When La6GeTe5 (space group C2/m, No. 12) is calculated with DFT-PBEsol, the density of states within about 0.4 eV of the Fermi level is 0.564 states/eV per atom.

We ran DFT (LDA) on the S_Te defect (site 1 of 3) in Sn4Te5 (space group P-3m1, No. 164) (20% S-doped) and found that its density of states within about 0.4 eV of the Fermi level is 0.433 states/eV per atom.

We ran DFT-r2SCAN on the Mo_Nb defect (site 1 of 2) in ZrNb2WN4 (space group P3m1, No. 156) (1 in every 8 substituted) and found that its density of states within about 0.4 eV of the Fermi level is 0.293 states/eV per atom.

When Ir substituting for Co in C15 TiCo2 (space group Fd-3m) (1 in 16) is calculated with AM05, the density of states within about 0.4 eV of the Fermi level is 1.429 states/eV per atom.

When Ni6Ag2SnPb11 (space group Pm, No. 6) is calculated with DFT-HSE06, the density of states within about 0.4 eV of the Fermi level is 0.391 states/eV per atom.

When the Se_S defect in NbS (space group P-6m2, No. 187) (5.56% Se-doped) is calculated with DFT-HSE06, the density of states within about 0.4 eV of the Fermi level is 0.490 states/eV per atom.

When the V_Rh^× defect in Ag2RhCl6 (space group R-3, No. 148) (36-atom supercell) is calculated with r²SCAN+D3(BJ), the density of states within about 0.4 eV of the Fermi level is 0.637 states/eV per atom.

When Hf3Ti3TeS5Se6 (space group P31m, No. 157) (middle pair) is calculated with rVV10, the density of states within about 0.4 eV of the Fermi level is 0.307 states/eV per atom.

We ran DFT-HSE06 on Ta3VCr2Co2 (space group I4mm, No. 107) and found that its density of states within about 0.4 eV of the Fermi level is 0.612 states/eV per atom.

When YAuSi (space group P6_3mc, No. 186) is calculated with MS0, the density of states within about 0.4 eV of the Fermi level is 0.412 states/eV per atom.

We ran HSE03 on the Nb_i^× defect in Nb10Sn7 (space group P-31m, No. 162) (34-atom supercell) and found that its density of states within about 0.4 eV of the Fermi level is 0.511 states/eV per atom.

We ran DFT-PBEsol on the V_Al^× defect in YScPt4Al2 (space group P-6m2, No. 187) (32-atom supercell) and found that its density of states within about 0.4 eV of the Fermi level is 0.486 states/eV per atom.